{"formula": "SrCdNBr", "sg": "R-3m", "xc": "LDA", "V/N [Å³/atom]": 20}
{"formula": "cubic Cl6Cs2IrTl", "sg": "Fm-3m", "xc": "PBEsol", "computed lowest direct band-gap energy E_dir [eV]": 1.685}
{"formula": "CaAuCd3", "sg": "I4mm", "xc": "HSE06", "lowest zone-centre optic mode frequency (negative when imaginary) [cm^-1]": 59.29}
{"formula": "MgSn2WO6", "sg": "R3", "xc": "M06-SX", "computed energy gap [eV]": 2.9}
{"formula": "SrCaB4C4", "sg": "I422", "xc": "HSE06", "computed energy gap [eV]": 0.9}
{"formula": "hexagonal S8V3W", "sg": "P-6m2", "xc": "rVV10", "V/N [Å³/atom]": 18}
{"formula": "Cs3KAu2AsP", "sg": "Pm", "case": "-1% biaxial strain in the (001) plane", "xc": "TASK", "computed energy gap [eV]": 1.6}
{"formula": "rhombohedral AsFeInN", "sg": "R3m", "xc": "r2SCAN", "remark": "doubtful", "formation enthalpy [eV atom⁻¹]": 0.3}
{"formula": "graphite (carbon)", "sg": "P63/mmc", "case": "under uniaxial strain of +1% in the [1-100] direction", "xc": "rVV10", "lowest zone-centre optic mode frequency (negative when imaginary) [cm^-1]": 53.32}
{"formula": "L12 MnNi3", "case": "under uniaxial strain of -2% in the [110] direction", "xc": "LDA (VWN)", "magnetic moment per atom [Bohr magnetons per atom]": 1.1, "expt.": "unstrained MnNi3 (Pm-3m): saturation moment per atom 1.015 μB (ordered, annealed 3 weeks at 470 C, extrapolated to infinite field and 0 K, specific magnetization)"}
{"formula": "Lu3C2", "sg": "P-3m1", "xc": "MACE-MPA-0 (machine-learned potential)", "Hill shear modulus [GPa]": 38.62, "aggregate Young's modulus Y (VRH) [GPa]": 101.0, "second-order elastic constant C11 [GPa]": 186.2, "second-order elastic constant C12 [GPa]": 67.00, "second-order elastic constant C13 [GPa]": 46.53, "second-order elastic constant C33 [GPa]": 117.9}
{"formula": "rhombohedral magnesium cyanamide (MgCN2)", "sg": "R-3m", "case": "at 4 GPa", "xc": "GLLB-SC", "remark": "doubtful: the differences between the cells may be largely numerical noise or rounding", "harmonic average of the effective mass of holes over crystal directions [m0]": 1.093}
{"formula": "tetragonal Ag2AuIn", "sg": "I-4m2", "xc": "PBEsol", "density of states N(E) averaged over approximately EF ± 0.2 eV [states/eV per atom]": 0.295, "average electron speed at the Fermi level [10⁵ m/s]": 12.39, "Hill shear modulus [GPa]": 25.40, "aggregate Young's modulus Y (VRH) [GPa]": 71.02, "second-order elastic constant C11 [GPa]": 136.2, "second-order elastic constant C12 [GPa]": 99.12}
{"formula": "tetragonal ScSnTe", "sg": "P4/nmm", "case": "-1% equibiaxial strain in (001)", "xc": "LDA", "lowest zone-centre optic mode frequency (negative when imaginary) [cm^-1]": 31.60}
{"formula": "monoclinic As2AuGe", "sg": "C2/m", "xc": "HSE06", "lowest zone-centre optic mode frequency (negative when imaginary) [cm^-1]": -38.51}
{"formula": "TaZn3", "sg": "P-6m2", "xc": "MS2", "V/N [Å³/atom]": 15}